DFT results

According to SevenNet-l3i5 (machine-learned potential), LiNbCl6 [R-3] has a VRH shear modulus G of 7.23 GPa, an E_Hill of 17.35 GPa, a second-order elastic constant C11 of 16.16 GPa, a second-order elastic constant C12 of 1.91 GPa, a second-order elastic constant C13 of 7.12 GPa and a second-order elastic constant C33 of 28.85 GPa. According to MACE-MPA-0 (machine-learned potential), Co3Au3In2 [Pm] has a VRH shear modulus G of 24.42 GPa, an E_Hill of 67.76 GPa, a Voigt-Reuss-Hill Poisson ratio ν_VRH of 0.387, a longitudinal sound speed in the polycrystalline material of 3.225 km/s, a transverse elastic wave velocity in the polycrystal of 1.382 km/s and a Debye temperature (elastic) of 183.8 K. At the rev-vdW-DF2 level, trigonal RhTeBr [P3m1] shows a VRH shear modulus G of 16.10 GPa, an E_Hill of 41.53 GPa, a second-order elastic constant C11 of 94.14 GPa, a second-order elastic constant C12 of 33.80 GPa and a second-order elastic constant C13 of 19.22 GPa. At the MACE-MPA-0 (machine-learned potential) level, orthorhombic NaLaZr₂O₆ [Pmn2₁] shows a VRH shear modulus G of 69.17 GPa, an E_Hill of 177.7 GPa, a ΔE relative to R3 of -15.51 meV per atom, a Voigt-Reuss-Hill Poisson ratio ν_VRH of 0.285, a longitudinal sound speed in the polycrystalline material of 6.598 km/s and a transverse elastic wave velocity in the polycrystal of 3.620 km/s. According to EAM (force field), WPt3 [R-3m] has a VRH shear modulus G of 42.90 GPa, an E_Hill of 120.8 GPa, a second-order elastic constant C11 of 300.9 GPa, a second-order elastic constant C12 of 187.7 GPa, a second-order elastic constant C13 of 171.0 GPa and a second-order elastic constant C33 of 308.8 GPa. According to PBEsol, Sr2RhH5 [I4mm] has a VRH shear modulus G of 29.08 GPa, an E_Hill of 71.63 GPa, a second-order elastic constant C11 of 76.76 GPa, a second-order elastic constant C12 of 32.53 GPa and a second-order elastic constant C13 of 22.41 GPa. According to PBEsol, rhombohedral Li₃VSSe₃ [R3m] has a VRH shear modulus G of 4.72 GPa, an E_Hill of 12.40 GPa, a second-order elastic constant C11 of 16.56 GPa, a second-order elastic constant C12 of 5.82 GPa and a second-order elastic constant C13 of 10.03 GPa. At the PET-OMat-S (machine-learned potential) level, hexagonal Ta₂GaSi [P6₃/mmc] shows a VRH shear modulus G of 89.80 GPa, an E_Hill of 224.7 GPa, a second-order elastic constant C11 of 223.8 GPa, a second-order elastic constant C12 of 87.07 GPa, a second-order elastic constant C13 of 117.3 GPa and a second-order elastic constant C33 of 279.9 GPa. According to MACE-MPA-0 (machine-learned potential), monoclinic BaPdRhGe₂ [C2] has a VRH shear modulus G of 24.92 GPa, an E_Hill of 65.67 GPa, a maximum zone-centre vibrational frequency of the computational cell of 224.4 1/cm, a Voigt-Reuss-Hill Poisson ratio ν_VRH of 0.318, a longitudinal sound speed in the polycrystalline material of 3.582 km/s and a transverse elastic wave velocity in the polycrystal of 1.851 km/s. According to MACE-MPA-0 (machine-learned potential), tetragonal AuAlSnSe₄ [I4̄] has a VRH shear modulus G of 12.57 GPa, an E_Hill of 33.12 GPa, a second-order elastic constant C11 of 39.67 GPa, a second-order elastic constant C12 of 20.12 GPa, a second-order elastic constant C13 of 27.66 GPa and a second-order elastic constant C33 of 47.88 GPa. According to PET-OMAD-S (machine-learned potential), trigonal CdZn₅S₅Se [P3m1] has a VRH shear modulus G of 28.93 GPa, an E_Hill of 76.30 GPa, a second-order elastic constant C11 of 109.3 GPa, a second-order elastic constant C12 of 53.03 GPa, a second-order elastic constant C13 of 43.12 GPa and a second-order elastic constant C33 of 135.5 GPa. At the PBEsol+D3(BJ) level, TeAsBr [P3m1] shows a VRH shear modulus G of 24.46 GPa, an E_Hill of 61.08 GPa, a second-order elastic constant C11 of 87.55 GPa, a second-order elastic constant C12 of 21.61 GPa and a second-order elastic constant C13 of 24.50 GPa. At the MACE-MPA-0 (machine-learned potential) level, orthorhombic Ti₃V₂Cr₃ [Immm] shows a VRH shear modulus G of 39.81 GPa, an E_Hill of 108.8 GPa, a Voigt-Reuss-Hill Poisson ratio ν_VRH of 0.367, a longitudinal sound speed in the polycrystalline material of 5.610 km/s, a transverse elastic wave velocity in the polycrystal of 2.573 km/s and a Debye temperature (elastic) of 359.4 K. According to PET-OMAD-S (machine-learned potential), orthorhombic HfV₃CN₂ [Imm2] has a VRH shear modulus G of 120.0 GPa, an E_Hill of 307.5 GPa, a Voigt-Reuss-Hill Poisson ratio ν_VRH of 0.281, a longitudinal sound speed in the polycrystalline material of 6.848 km/s, a transverse elastic wave velocity in the polycrystal of 3.780 km/s and a Debye temperature (elastic) of 572.9 K. At the PET-OMat-S (machine-learned potential) level, trigonal Cu₅Rh₇ [P3m1] shows a VRH shear modulus G of 75.63 GPa, an E_Hill of 200.6 GPa, a second-order elastic constant C11 of 324.6 GPa, a second-order elastic constant C12 of 142.5 GPa, a second-order elastic constant C13 of 122.1 GPa and a second-order elastic constant C33 of 310.9 GPa. According to PBEsol, Sc5Co4Sn [P4/mmm] has a VRH shear modulus G of 52.17 GPa, an E_Hill of 135.3 GPa, a second-order elastic constant C11 of 206.4 GPa, a second-order elastic constant C12 of 51.64 GPa, a second-order elastic constant C13 of 73.67 GPa and a second-order elastic constant C33 of 187.3 GPa. According to MACE-MPA-0 (machine-learned potential), orthorhombic Y₃Ni₃Sn [Cmcm] has a VRH shear modulus G of 29.23 GPa, an E_Hill of 78.40 GPa, a Voigt-Reuss-Hill Poisson ratio ν_VRH of 0.341, a longitudinal sound speed in the polycrystalline material of 4.308 km/s, a transverse elastic wave velocity in the polycrystal of 2.115 km/s and a Debye temperature (elastic) of 258.8 K. According to SevenNet-l3i5 (machine-learned potential), orthorhombic Pt₅Cu₇ [Cmmm] (cell parameters taken from Ni₅Cu₇) has a VRH shear modulus G of 71.89 GPa, an E_Hill of 203.6 GPa, a Voigt-Reuss-Hill Poisson ratio ν_VRH of 0.416, a longitudinal sound speed in the polycrystalline material of 5.346 km/s, a transverse elastic wave velocity in the polycrystal of 2.027 km/s and a Debye temperature (elastic) of 305.7 K. At the PET-MAD-S 1.6 (machine-learned potential) level, tetragonal SrMgAg₅ [I4̄m2] shows a VRH shear modulus G of 24.61 GPa, an E_Hill of 64.93 GPa, a second-order elastic constant C11 of 94.32 GPa, a second-order elastic constant C12 of 53.85 GPa, a second-order elastic constant C13 of 32.41 GPa and a second-order elastic constant C33 of 112.8 GPa. At the PET-OMat-S (machine-learned potential) level, monoclinic Ga₃Al₂P₄Sb [Cm] shows a VRH shear modulus G of 41.19 GPa, an E_Hill of 103.1 GPa, a Voigt-Reuss-Hill Poisson ratio ν_VRH of 0.251, an empirically estimated Vickers hardness of 6.220 GPa, a longitudinal sound speed in the polycrystalline material of 5.736 km/s and a transverse elastic wave velocity in the polycrystal of 3.306 km/s. According to MACE-MPA-0 (machine-learned potential), hexagonal Ga₂GeN [P6₃/mmc] has a VRH shear modulus G of 12.26 GPa, an E_Hill of 34.65 GPa, a second-order elastic constant C11 of 104.8 GPa, a second-order elastic constant C12 of 64.54 GPa, a second-order elastic constant C13 of 50.41 GPa and a second-order elastic constant C33 of 73.68 GPa. According to PET-OMat-S+D3(BJ) (machine-learned potential), trigonal Al₂TeO₆ [P3̄1m] has a VRH shear modulus G of 163.8 GPa, an E_Hill of 395.7 GPa, a second-order elastic constant C11 of 424.1 GPa, a second-order elastic constant C12 of 116.2 GPa, a second-order elastic constant C13 of 142.4 GPa and a second-order elastic constant C33 of 382.6 GPa. According to PET-OMAD-S (machine-learned potential), tetragonal LiSc₂CSn [P4/mmm] has a VRH shear modulus G of 57.35 GPa, an E_Hill of 139.7 GPa, a second-order elastic constant C11 of 212.1 GPa, a second-order elastic constant C12 of 39.12 GPa, a second-order elastic constant C13 of 39.21 GPa and a second-order elastic constant C33 of 114.2 GPa. At the PET-OMat-S (machine-learned potential) level, tetragonal Mg₃Cu₄Sn [I4/mmm] (cell parameters taken from Mg₃Cu₄Al) shows a VRH shear modulus G of 39.73 GPa, an E_Hill of 105.4 GPa, a second-order elastic constant C11 of 180.0 GPa, a second-order elastic constant C12 of 35.09 GPa, a second-order elastic constant C13 of 91.13 GPa and a second-order elastic constant C33 of 119.9 GPa. According to r2SCAN+D3(BJ), monoclinic SnTiBr₆ [C2/m] has a VRH shear modulus G of 11.10 GPa, an E_Hill of 28.09 GPa and a Voigt-Reuss-Hill Poisson ratio ν_VRH of 0.265. At the PET-OMat-S (machine-learned potential) level, rhombohedral Au₂AlFeO₄ [R3̄m] shows a VRH shear modulus G of 76.47 GPa, an E_Hill of 194.4 GPa, a second-order elastic constant C11 of 268.0 GPa, a second-order elastic constant C12 of 65.99 GPa, a second-order elastic constant C13 of 58.13 GPa and a second-order elastic constant C33 of 390.4 GPa. At the PET-OMAD-S (machine-learned potential) level, tetragonal Au₄Pb [I4/m] shows a VRH shear modulus G of 18.58 GPa, an E_Hill of 52.73 GPa, a second-order elastic constant C11 of 127.4 GPa, a second-order elastic constant C12 of 88.20 GPa, a second-order elastic constant C13 of 108.5 GPa and a second-order elastic constant C33 of 124.2 GPa. At the vdW-DF2 level, orthorhombic Ag₂MgCl₂Br₂ [Cmmm] shows a VRH shear modulus G of 8.28 GPa, an E_Hill of 22.53 GPa, a Voigt-Reuss-Hill Poisson ratio ν_VRH of 0.360, a longitudinal sound speed in the polycrystalline material of 3.047 km/s and a transverse elastic wave velocity in the polycrystal of 1.423 km/s. According to PET-OMat-S (machine-learned potential), tetragonal Au₃Cu₄Si [P4/mmm] has a VRH shear modulus G of 22.39 GPa, an E_Hill of 63.57 GPa, a second-order elastic constant C11 of 171.5 GPa, a second-order elastic constant C12 of 103.9 GPa, a second-order elastic constant C13 of 125.0 GPa and a second-order elastic constant C33 of 135.7 GPa. According to PET-OMAD-S (machine-learned potential), hexagonal Hf₃TaAl₂C₂ [P6̄m2] has a VRH shear modulus G of 94.41 GPa, an E_Hill of 230.9 GPa, a maximum zone-centre vibrational frequency of the computational cell of 631.2 1/cm, a ΔE vs. P3m1 order of 0.220 meV per atom, a Voigt-Reuss-Hill Poisson ratio ν_VRH of 0.223 and a longitudinal sound speed in the polycrystalline material of 5.016 km/s. At the MACE-MPA-0+D3(BJ) (machine-learned potential) level, Zn2Ga3AlO8 [R-3m] shows a VRH shear modulus G of 78.17 GPa, an E_Hill of 204.7 GPa, a second-order elastic constant C11 of 303.9 GPa, a second-order elastic constant C12 of 130.0 GPa, a second-order elastic constant C13 of 106.7 GPa and a second-order elastic constant C33 of 312.8 GPa. At the MACE-MPA-0 (machine-learned potential) level, hexagonal AuBiO₂ [P6₃/mmc] shows a VRH shear modulus G of 19.20 GPa, an E_Hill of 53.35 GPa, a second-order elastic constant C11 of 92.71 GPa, a second-order elastic constant C12 of 54.05 GPa, a second-order elastic constant C13 of 72.80 GPa and a second-order elastic constant C33 of 201.0 GPa.